{"compound": "RhNiCuAl", "space_group": "Pmmm, #47", "method": "DFT (LDA)", "formation energy [eV atom⁻¹]": -0.49}
{"compound": "Hf3NbCN2", "space_group": "Imm2, #44", "method": "PET-OMat-S (machine-learned potential)", "formation energy [eV atom⁻¹]": -1.22}